| formula | symmetry | functional | density of states at the Fermi energy [per eV per atom] |
|---|---|---|---|
| Ca2MnIr3Ge4 | P-4m2 | r2SCAN | 0.55 |
| La₃Cu₃Au | Imm2 | r2SCAN | 0.75 |